Simulation summary

With GFN1-xTB (tight binding), we obtain for Ti3S4SeTe (P3m1) (under an applied pressure of 4 GPa) (remark: doubtful: it relaxed to a cell whose proportions differ from the given one's by over 8%) a density of states within about 0.2 eV of the Fermi level of 1.688 states/eV per atom. Calculations on Cu2ZnSi2 (C2/m) (+2% biaxial strain in the (001) plane) with HSEsol yield a density of states within about 0.2 eV of the Fermi level of 0.245 states/eV per atom and a mean in-plane stress, positive in tension of 3.503 GPa. With MGGAC, we obtain for SnGe7C2 (I-4m2) a density of states within about 0.2 eV of the Fermi level of 0.177 states/eV per atom. With rev-vdW-DF2, we obtain for ZrTiTe4 (zirconium titanium telluride) (P2/m) (uniaxially strained by +2% along [001], zero transverse strain) a density of states within about 0.2 eV of the Fermi level of 0.375 states/eV per atom, an energy relative to the unstrained cell of 2.649 meV/atom and a uniaxial stress, positive in tension of 1.564 GPa. With TM, we obtain for Mn3Pd3Pt2Ni2 intermetallic (P4mm) (remark: doubtful) a density of states within about 0.2 eV of the Fermi level of 0.970 states/eV per atom. With r²SCAN+rVV10, we obtain for Mo3Co4Sn2 intermetallic (P-3m1) a density of states within about 0.2 eV of the Fermi level of 0.569 states/eV per atom, a spin polarisation near the Fermi level of 26.56 % and a largest spin moment on one atom of 1.673 μB. Calculations on PdCuAu6 intermetallic (I4/mmm) with PBEsol yield a density of states within about 0.2 eV of the Fermi level of 0.342 states/eV per atom. With PBEsol, we obtain for VPt4Si5 (vanadium platinum silicide) (P3m1) ((0001)-plane biaxial strain: +2.4%) a density of states within about 0.2 eV of the Fermi level of 0.375 states/eV per atom, an energy relative to the unstrained cell of 17.18 meV/atom and a mean in-plane stress, positive in tension of 7.006 GPa. Calculations on TiNi4Zn2Ge (titanium nickel zinc germanide) (P4/mmm) with AM05 yield a density of states within about 0.2 eV of the Fermi level of 0.641 states/eV per atom. Calculations on MnCoHfSi2 (manganese cobalt hafnium silicide) (I-4m2) with HSE06 yield a density of states within about 0.2 eV of the Fermi level of 0.346 states/eV per atom. Calculations on Cu5AgNi2 (I4/mmm) with LDA (VWN) yield a density of states within about 0.2 eV of the Fermi level of 0.578 states/eV per atom. Calculations on TiAu2Ag6 intermetallic (C2/m) with PBEsol yield a density of states within about 0.2 eV of the Fermi level of 0.464 states/eV per atom.